DFT results

When Ti8NbC [No. 166] is calculated with r2SCAN meta-GGA, the calculated electronic band gap is 0.00 eV.
We ran PET-MAD scaled to r2SCAN, in a cluster expansion on structures that the potential relaxed and DFT didn't on YRhPtSnSi [No. 129] (pair: Pt Rh) and found that its order–disorder T_c (MLIP cluster expansion, rescaled to DFT) is 2611 K, its degree of antisite disorder at T = 1000 K from an ML-potential cluster expansion rescaled to DFT is 2.7 % and its DFT-scaled ordering energy (ML potential cluster expansion) is 61 meV/atom.
When SrCo4O8 [No. 12] is calculated with r2SCAN+U, the largest local moment is 1.03 μB, the magnetization is 0.00 T and the energetic preference for ferromagnetism over the lowest-lying alternative ordering is -20 meV per magnetic atom.
When CoTaO4 [No. 109] is calculated with HSE06 hybrid DFT, the calculated electronic band gap is 3.46 eV.
When monoclinic GeAs [C2/m] is calculated with r2SCAN+D4, the ρ is 5.14 g/cm3 and the formation energy ΔE_cp relative to the most competing phases is -12 meV/atom. Experimentally, it has a density of 5.37 g/cm³ (SiAs type, directly measured density).
We ran r2SCAN meta-GGA on Rb2OsO3 [P63/m] and found that its mean atomic volume is 24.2 Å^3/atom.
We ran r2SCAN meta-GGA on Y4Pt7Ge6 [No. 229] and found that its formation energy per atom is -1.00 eV atom⁻¹.
When Na6Ge2O7 [No. 15] is calculated with HSE06 hybrid DFT, the calculated minimum direct energy gap is 4.66 eV.
We ran r2SCAN+rVV10 on RbTl2Br3 [P-3m1] and found that its mean atomic volume is 31.7 Å^3/atom.
When SrMn2O4 [No. 88] is calculated with r2SCAN meta-GGA, the formation energy per atom is -2.43 eV atom⁻¹.
When Ca5Sn3 [No. 193] is calculated with r2SCAN+rVV10, the magnetic moment per atom is 0.00 μ_B/atom.
We ran r2SCAN meta-GGA on MnRu2P [No. 225] and found that its magnetic moment per atom is 1.00 μ_B/atom.